First-principles data

N on O's site in amorphous In-Zn oxide (In:Zn = 1:1), at an O site originally bonded to Zn at 1.93 Å, Zn at 1.95 Å, In at 2.05 Å, Zn at 2.18 Å by DD-PBE0 (remark: a learned potential made the glass; not checked against measurements, and a related check on crystals missed; one site in one model) -> transition level below conduction band (+1/-1) 0.69 eV, transition level above valence band (+1/-1) 1.97 eV
zincblende AlN with 16.7% Lu cation substitution, relaxed lattice parameters and positions (zero stress), one Al40Lu8N48 SQS, no configurational averaging by HSE06 on r2SCAN+rVV10 geometries (remark: not checked against measurements) -> energy relative to the wurtzite phase 82.4 meV per formula unit
pristine Ru(0001), reaction HfI4 → HfI3* + I* at a full inhibitor layer of butanal (bound by butanal → C4H7O* + ½ H2; 3.8 per nm²), less one molecule per cell,, 1.57 nm² supercell, gas pressure 10 Pa by transition-state theory on rev-vdW-DF2//r2SCAN+rVV10 (remark: not checked against measurements; from a constrained structure, not a true saddle; the inhibitors move aside, over an unknown barrier; with estimated vibrations) -> log10 of the reverse rate constant in s⁻¹ (250 °C) 9.9, log10 of the reaction probability per collision (250 °C) 0.0
O vacancy in a stack of monoclinic HfO2(001) sandwiched between TaN(001) electrodes, N = 7.5×10¹³ cm⁻², m-HfO2 site coordinated to 3 Hf, 7.6 Å from the electrode's outermost plane at interface 1 by hybrid DFT (HSE06) (remark: one site in one model; unstable Bader basins) -> number of Bader electrons that the electrode gains from the defect 0.00
Zn at the Σ17 (530)[001] symmetric tilt grain boundary in bcc Mo, substituting for Mo, 3.46 solute atoms per nm² by r2SCAN + Landauer transport (remark: this method missed its lab check on pure metals' clean boundaries; may not be converged) -> specific resistance added to the clean boundary's 0.009 fΩ m², specific resistance 0.870 fΩ m², mean electron reflection probability 51.0 %, Landauer conductance per area 0.5868 ×10¹⁵ S/m²
O-vacancy defect near the interface of an amorphous ZrO2 film on amorphous Al2O3, 5.7 Å from interface 1 in a-ZrO2, coordinated by 3 Zr by hybrid DFT (HSE06) (remark: one site in one model; shallow levels aren't counted; a lower structure may be missing) -> stable charge with the Fermi level at the VBM of amorphous ZrO2 2 e, stable charge with the Fermi level at the CBM of amorphous ZrO2 0.00 e
Ti-doped SnO2 (P42/mnm, 3.12% of Sn sites substituted, 8.6×10²⁰ cm⁻³), neutral dopants in a periodic supercell, undoped r2SCAN lattice parameters, without SOC by LAK on r2SCAN geometries (remark: not checked against measurements) -> mean energy of the lowest Ti d level in the conduction band (above the valence band edge) 3.11 eV, bottom of the lowest Ti d level in the conduction band (above the valence band edge) 3.07 eV, top of the lowest Ti d level in the conduction band (above the valence band edge) 3.13 eV, filling of the lowest Ti d level in the conduction band 0.0 %, share on Ti of the lowest Ti d level in the conduction band 83 %
γ''-NbNi3 in I4/mmm, r2SCAN structure by LAK -> mean Fermi velocity 4.86 ×10⁵ m/s
amorphous Al2O3 surface with an OH density of 7.2 nm⁻², reaction OctPO3H2 → C8H18O3P* + H* (by O-H scission; OctPO3H2 = octylphosphonic acid), 2.22 nm² supercell, gas pressure 10 Pa by transition-state theory on rev-vdW-DF2//r2SCAN+rVV10 (remark: this method missed its lab check on sticking probabilities; includes a surface proton's move; one patch of a glass that a learned potential made; other bonds change too; the product can fall back, so it assumes a further step that takes 1 s; the slab has a lower form) -> log10 of the net rate per site in s⁻¹, ignoring competing reactions (150 °C) -2.0, log10 of the net rate per site in s⁻¹, ignoring competing reactions (250 °C) -1.5, log10 of the net rate per site in s⁻¹, ignoring competing reactions (350 °C) -1.1, log10 of the net rate per site in s⁻¹, ignoring competing reactions (450 °C) -1.3
a-Ga-Zn-O (cation ratio Ga:Zn = 1:1), O atom (bonded to 1 Ga and 2 Zn; 2.71 Å from the defect) at an O vacancy (charge +2; the missing O was bonded to 2 Ga and 1 Zn; nearest metals Ga at 1.9 Å, Ga at 2.0 Å, Zn at 2.2 Å, Zn at 3.1 Å and Ga at 3.2 Å) by DFT (r2SCAN) (remark: such values missed their lab check; a learned potential made the glass) -> quadrupole coupling C_Q of ¹⁷O 4.77 MHz, field-gradient asymmetry η 0.68
clean (100)-oriented TiN surface, reaction Ru(PhEt)(Et-chd) → Ru(PhEt)* + Et-chd* (Ru(PhEt)(Et-chd) = (1-ethyl-1,4-cyclohexadiene)(ethylbenzene)ruthenium) at a full inhibitor layer of trimethoxy(propyl)silane (bound by Si(nPr)(OMe)3 → SiC5H13O2* + CH3O*; 1.7 per nm²), less one molecule per cell,, 1.78 nm² supercell, gas pressure 10 Pa by transition-state theory on r2SCAN+rVV10 (remark: not checked against measurements; from a constrained structure, not a true saddle; the top may be a constrained point on the way into the layer; with estimated vibrations) -> Arrhenius activation energy of the reaction from the adsorbed state (250 °C) 1.25 eV, log10 of the prefactor of the reaction from the adsorbed state in s⁻¹ (250 °C) 15.7, log10 of the rate constant of the reaction from the adsorbed state in s⁻¹ (250 °C) 3.7, log10 of the reverse rate constant in s⁻¹ (250 °C) -5.7, log10 of the reaction probability per collision (250 °C) -5.0
gaseous MoO2Cl(OtBu)⁻, doublet, anion of: (tert-butoxo)chlorodioxomolybdenum by ωB97X-D3(BJ) -> shortest Mo-O distance (center to ligand) 1.712 Å, longest Mo-O distance (center to ligand) 1.944 Å, Mo-Cl distance 2.377 Å, smallest Cl-Mo-O angle 92 degrees, largest Cl-Mo-O angle 113 degrees, smallest O-Mo-O angle 109 degrees
In-Ga-Zn oxide (amorphous, 2:1:2 metal atomic ratio), O atom (bonded to 3 In and 1 Zn; 2.70 Å from the defect) at interstitial H (charge -1; as H on metal; nearest metals Zn at 1.7 Å, In at 1.8 Å, In at 2.4 Å, In at 3.1 Å and Zn at 3.6 Å) by DFT (r2SCAN) (remark: such values missed their lab check; a learned potential made the glass; usually not the lowest form at this charge) -> quadrupole coupling C_Q of ¹⁷O -1.85 MHz, field-gradient asymmetry η 0.58
a-InGaZnO4 at a low density of 4.75 g/cm³, Zn atom (neighbours O at 1.85, 1.88 and 1.89 Å; nearest metal Zn at 2.73 Å; 2.55 Å from the defect) at an O vacancy holding two H (charge +1; as H2; the missing O was bonded to 1 Ga and 2 Zn; nearest metals Ga at 1.8 Å, Zn at 2.6 Å, Zn at 2.8 Å, In at 3.1 Å and Ga at 3.7 Å) by HSE06 on r2SCAN geometries (remark: a learned potential made the glass; the structure isn't a minimum in HSE06; this form is never the stable one in HSE06) -> net s spin on the atom (in its PAW sphere) 0.000 electrons, net p spin on the atom (in its PAW sphere) 0.003 electrons, net d spin on the atom (in its PAW sphere) 0.006 electrons
substitutional Ir on the Ni site in amorphous Ni50Zr50, average over sites by DFT (r2SCAN) (remark: not checked against measurements; a learned potential made the glass; only 2 sites gave a value; sites were chosen for an easy hop of the host's atom) -> binding energy to a neighbouring Ni vacancy (positive if they attract) 0.10 eV, barrier to hop into a neighbouring Ni vacancy 0.38 eV
an isolated pair of neutral Sc and Br atoms, lowest electronic state found, the interaction energy over the bare nuclei's repulsion by scalar-relativistic r2SCAN (remark: not checked against measurements) -> screening function (0.6 Å apart) 0.0414, screening function (0.7 Å apart) 0.0298, screening function (0.8 Å apart) 0.0220, screening function (0.9 Å apart) 0.0162, screening function (1 Å apart) 0.0117, screening function (1.1 Å apart) 0.00842
otherwise H-covered Si(110), band of the Si-H stretch of SiH bonded to Ge and two Si (one mode per cell) at the reacting site after the step GeH3* → GeH* + H2(g) (at two bonded surface atoms (Ge-GeH3 and Ge-H)), 1.3 nm² cell by r2SCAN+rVV10 (remark: the product may have lower forms) -> harmonic wavenumber 2171 cm-1, anharmonic wavenumber (Morse estimate) 2091 cm-1, harmonic wavenumber with D in place of H 1561 cm-1
SiH(NMe2)3 adsorbed on bare AlN(10-10), coverage 1.08 per nm², intact by r2SCAN+rVV10 (remark: at best metastable, as a reacted form is lower in r2SCAN+rVV10) -> shortest bond from adsorbate N to surface Al 2.10 Å, largest change in Si-N bond length on adsorption 0.090 Å, largest change in C-N bond length on adsorption 0.052 Å, largest change in Si-H bond length on adsorption -0.031 Å
monoclinic HfO2, space group P21/c, doped with ytterbium (6.25% of cation sites) and containing 1.56% compensating oxygen vacancies, relaxed lattice parameters and positions (zero stress), one Hf30Yb2O63 SQS, no configurational averaging by HSE06 on r2SCAN+rVV10 geometries (remark: not checked against measurements) -> energy relative to the polar Pca21 phase -62.1 meV per formula unit
rearranged SbOCl2⁺ → SbCl2⁺ + O (gas phase) by ωB97M-V//ωB97X-D3(BJ) (remark: not checked against measurements) -> dissociation energy at 0 K 1.99 eV
amorphous Ta2O5 surface with an OH density of 4.7 nm⁻², reaction [C2H3O2]* + Ru(tmm)(CO)3 → [C2H3O2]Ru(tmm)(CO)2* + CO (Ru(tmm)(CO)3 = tricarbonyl(trimethylenemethane)ruthenium) at a full inhibitor layer of acetic acid (bound by AcOH + OH* → C2H3O2* + H2O; 3.9 per nm²), less one molecule per cell,, 1.27 nm² supercell by r2SCAN+rVV10 (remark: not checked against measurements; one patch of a glass that a learned potential made; the slab has a lower form) -> reaction energy (from the separated reactants to the adsorbed products) 0.37 eV, reaction energy (from the separated reactants to the separated products) 0.62 eV
F–K pair (neutral atoms, isolated), lowest electronic state found, unrestricted calculation by scalar-relativistic PBE0 (remark: unlike r2SCAN's) -> net number of unpaired spins (0.4 Å apart) 2
α-cristobalite SiO2(101) at a single-silanol coverage of 4.9 groups/nm², etch step (*O)GeF3 + H2O(g) → *OH + GeF3(OH)(g) (H2O breaking the last Ge-O back bond; once the site has reacted with 2 HF; Ge in place of the reacting Si atom; the site also has a dative bond to *OH), 1.63 nm² surface cell by r2SCAN+rVV10 -> length of the new O-H bond in the product 0.98 Å
titanium-doped tetragonal-phase Hf0.5Zr0.5O2 (P42/nmc), doping level 6.25% of cation sites, relaxed lattice parameters and positions (zero stress), one Hf15Zr15Ti2O64 SQS, no configurational averaging by r2SCAN+rVV10 (remark: the cell is held, and may deform if free) -> mean Born effective charge of Ti 5.10 e, mean Born effective charge of Hf 5.33 e, mean Born effective charge of Zr 5.40 e, mean Born effective charge of O -2.68 e
Mo substituting for Si at the (114)[1-10] symmetric tilt grain boundary in C11b MoSi2, substituting on the most compressed Si site, one antisite atom per 0.81 nm² by DFT (r2SCAN) (remark: not checked against measurements) -> segregation energy from a substitutional site in bulk MoSi2 (negative if bound) -1.41 eV
the transition state of the gas-phase reaction MoOCl4 + B(OH)(OSiH3)2 → Mo(OB(OSiH3)2)(OH)Cl4, singlet path; second reactant: a molecular model of boron's hydroxyl; surface modeled: silica by ωB97X-V -> H-O distance (breaking bond) 1.31 Å, H-O Mayer bond order (breaking bond) 0.29, Mo-O distance (forming bond) 2.07 Å, Mo-O Mayer bond order (forming bond) 0.62, H-O distance (forming bond) 1.14 Å, H-O Mayer bond order (forming bond) 0.57
[Co(H2O)6]²⁺ + C2H6O7P2²⁻ = [Co(C2H6O7P2)(H2O)4] + 2 H2O (aqueous), ligand, in any protonation state: 1-hydroxyethane-1,1-diphosphonate by LC-ωPBE-D3(BJ)/SMD//B3LYP-D4 with no outer waters (remark: the same calculation in ωB97M-V/SMD missed its lab check; the method's mean absolute error on like measurements is 8.8 log units) -> log10 of the binding constant at 25 °C 14.7
gaseous NsBu2⁺, singlet, rearranged, cation of: di-sec-butylaminyl radical by ωB97X-D3(BJ) -> zero-point energy 6.908 eV
Ge6Rh7Sc4 in Im-3m by DFT (r2SCAN) -> lattice constant a 8.123 Å [experiment: a = 8.126 Å (U4Re7Si6 type)]
monoclinic Ga2O3, Si_Ga–O_i complex, charge 0, spin 1/2, on the Ga site with 4 O at a mean 1.84 Å, about C1 symmetry, nucleus: O with 1 Si at 1.76 Å, 2 Ga at 1.92 to 2.02 Å and 1 O at 2.01 Å, 2.01 Å from the atom with the most spin by hybrid DFT (HSE06) (remark: this charge is never the stable one; the sign means little, as η is near 1) -> quadrupole coupling eQVzz/h of ¹⁷O -2.29 MHz, field-gradient asymmetry η 0.94
a-In-Zn-O (cation ratio In:Zn = 1:2), O atom (of a hydroxyl; neighbours Zn at 2.05 Å (which has 4 O), Zn at 2.23 Å (4 O), In at 2.29 Å (6 O), Zn at 2.44 Å (5 O); H at 0.972 Å; 0.97 Å from the defect) at interstitial H (charge +1; as a hydroxyl; nearest metals Zn at 2.4 Å, Zn at 2.6 Å, Zn at 2.6 Å, In at 2.7 Å and Zn at 2.8 Å) by DFT (r2SCAN) (remark: not checked against measurements; a learned potential made the glass; without the cell's charged background, about 0.2 eV higher per unit of positive charge; with the core hole its sign may differ) -> initial-state O 1s binding-energy shift (relative to its element's mean in the defect-free film) 1.30 eV, initial-state O 1s binding-energy shift (relative to the same atom without the defect) 1.63 eV
gas-phase electron-impact dissociative ionization Mo(CO)(NO) + e⁻ → CO⁺ + Mo(NO) + 2e⁻ by B2GP-PLYP-D3(BJ)//ωB97X-D3(BJ) (remark: not checked against measurements; a ground state's spin is unsure; spin-contaminated) -> thermochemical threshold energy at 0 K 15.38 eV